First-principles data

Formula, System, Functional, Net spin on all the Cr atoms [electrons], Net spin on all the In atoms [electrons], Net spin on all the Si atoms [electrons]
Si, "chromium in an interstitial position adjacent to a substitutional indium dopant, charge 0, spin 5/2, about C3v symmetry", DD-PBE0 on HSE06 geometries, 3.73, 0.06, 1.21